Calculated properties

Within r²SCANh, Ba7CaCu16O16 [I-42m] is found to have a ΔH_f of -1.5 eV atom⁻¹.

Within DFT-r2SCAN, HfS (hafnium monosulfide) [Fm-3m] (NSP calculation) is found to have a cell volume per atom of 17 Å3/atom.

Within DFT-r2SCAN, a (012) slab of KMo2SbO8 [P-1] is found to have an E_surf of 0.3 J m⁻².

Within DFT-r2SCAN, ilmenite-type zinc metatitanate [R-3] is found to have a crystal density of 5.20 g/cc, a ΔE vs. competing phases of 9 meV per atom and an atomization energy per atom of 5.59 eV atom⁻¹. When it is measured, the density is 5.12 g/cm³ (298 K).

Within DFT-r2SCAN, Y3Zr2N4 [P-3m1] is found to have a G of 76 GPa and an E of 194 GPa.

A (33-1) slab of InGa2As3 [Cc] was studied in r²SCAN+rVV10, where its E_surf equals 0.8 J m⁻².

An isolated Ti impurity in Co4Ir3 [Immm] was studied in DFT-r2SCAN, where its solution enthalpy ΔH_sol of titanium equals -2.34 eV, its enthalpy of solution of Ti at saturation equals 0.93 eV and its Ti solute misfit volume ΔV equals 5.6 Å3.

K2Ge2O5 (potassium digermanate) [C2/c] was studied in DFT-r2SCAN, where its high-frequency dielectric constant ε_∞ (r2SCAN) equals 2.54.